First-principles data

When Zn2ScTi2NbO10 (Pbcm) is calculated with r2SCAN, the theoretical band gap is 2.90 eV.
When MoAlFe6P8Se8 (P1) is calculated with r2SCANh, the theoretical band gap is 0.44 eV.
We ran r2SCAN on Nb7Ni3O20 (P-1) (remark: the magnetic order is undecided) and found that its magnetisation μ0M is 0.07 T and its energy gain of the FM state over the most stable alternative spin configuration is 0.0 meV per magnetic atom.
We ran derived from HSE06, and from the study of self-trapping (r2SCAN, with the carrier's self-interaction removed), with any spin-orbit correction on yttrium oxytungstate (C2/c) and found that its theoretical energy gap, corrected for any spin-orbit coupling, minus the depth of the self-trapped electron state below the CBM is 2.40 eV.
We ran r2SCAN on ReUB4 (P-6m2) and found that its density ρ is 12.46 g/cc, its formation energy ΔEcp relative to the most competing phases is 421 meV atom⁻¹, its E_coh per atom is 6.45 eV atom⁻¹ and its Fermi-level density of states is 0.47 per eV per atom.
We ran HSE06 on MoAgNaO4 (Imma) and found that its theoretical smallest valence-to-conduction band separation at the same k-point is 3.97 eV and its theoretical Eg^SOC is 3.74 eV.
We ran r2SCAN on Ni5InBi2 (I4/mmm) and found that its density ρ is 9.69 g/cc, its formation energy ΔEcp relative to the most competing phases is 76 meV atom⁻¹, its E_coh per atom is 3.76 eV atom⁻¹ and its Fermi-level density of states is 0.55 per eV per atom.
When tetragonal ZrOS (P4/nmm) is calculated with r2SCAN+rVV10, the compression modulus is 184 GPa.
We ran r2SCAN on FeSi-type osmium monosilicide (P213) and found that its shear modulus is 88 GPa and its modulus of elasticity is 234 GPa.
We ran r2SCAN on SnHf2GeO8 (I-42m) and found that its theoretical band gap is 3.23 eV.
We ran LDA on RhMg2Ge (P63/mmc) and found that its volume is 16.6 Å³/atom.
We ran r2SCAN on Al2PtY (Cmcm) and found that its volume is 19.0 Å³/atom.
When strontium subnitride (R-3m) is calculated with r2SCAN+rVV10, the mean specific surface energy of the Wulff polyhedron is 0.55 J m-2, the area fraction of the dominant facet family in the Wulff shape is 30 %, the Wulff shape flatness is 1.31, the elongation of the crystal's equilibrium form is 1 and the E_form (5 nm NP) is -0.591 eV atom⁻¹.
We ran r2SCAN on AlGa2PtPd (P3m1) and found that its total magnetic moment per atom is 0.00 μB per atom.
When Be3GePN5 (C2) is calculated with r2SCAN, the density ρ is 4.01 g/cc, the formation energy ΔEcp relative to the most competing phases is 12 meV atom⁻¹ and the E_coh per atom is 5.26 eV atom⁻¹.
When MoLu3La3Sb2 (P-62m) is calculated with PBEsol, the volume is 28.1 Å³/atom.
When the (310) surface of Mn2O3 (Pbcn) is calculated with r2SCAN, the specific surface energy is 0.76 J m-2.
We ran r2SCAN on TaZr2NaC2O2 (R-3m) and found that its formation energy is -1.89 eV atom⁻¹.
When diarsenic pentoxide (Pnna) is calculated with HSE06, the theoretical smallest valence-to-conduction band separation at the same k-point is 3.95 eV, the theoretical Eg^SOC is 3.95 eV, the density ρ is 3.94 g/cc and the formation energy ΔEcp relative to the most competing phases is 19 meV atom⁻¹. As measured, As2O5 (phase not stated) has a density of 4.32 g/cm³ (amorphous powder).
We ran HSE06 on Rb2NaGdH6 (Fm-3m) and found that its theoretical band gap is 3.57 eV.
We ran r2SCAN on ordered CoGe0.3Si0.7 (Pmc21) and found that its shear modulus is 123 GPa and its modulus of elasticity is 301 GPa.
We ran r2SCAN on ZnLi2F4 (310) (Fd-3m) (alternative termination) and found that its specific surface energy is 0.69 J m-2.
We ran r2SCAN on WNb2C3 (20-21) (P-62m) and found that its workfunction is 3.45 eV.
When AcY9N10 (P4/nmm) is calculated with r2SCAN, the density ρ is 6.31 g/cc, the formation energy ΔEcp relative to the most competing phases is 31 meV atom⁻¹ and the E_coh per atom is 6.29 eV atom⁻¹.
We ran HSE06 on Zn2SrN2 (P63/mmc) and found that its formation energy is -0.27 eV atom⁻¹.
We ran r2SCAN on Mo2Ti3GeC4 (10-11) (P63/mmc) and found that its specific surface energy is 2.15 J m-2.
When SnMgTe2 (R-3m) is calculated with r2SCAN+rVV10, the compression modulus is 49 GPa.
When Mg2WMoN4 (Pbcm) is calculated with r2SCAN, the compression modulus is 270 GPa.
When HfGe2O6 (P-31m) is calculated with PBEsol, the clamped-ion dielectric permittivity ε(∞) is 4.53, the lowest optical phonon frequency ω_opt(Γ) is 172 1/cm and the frequency of the highest optical mode at the Γ point (LO–TO splitting included) is 752 1/cm.
When ZrGaSe3 (P-3m1) is calculated with r2SCAN+rVV10, the shear modulus is 23 GPa and the modulus of elasticity is 56 GPa.
When Al5Ag2Ti (Pmma) is calculated with r2SCAN, the total magnetic moment per atom is 0.00 μB per atom.
When SnPb4Au2Pt4Zr4Mg (130) (I-4) is calculated with r2SCAN+rVV10 (remark: may be polar), the specific surface energy is 1.52 J m-2.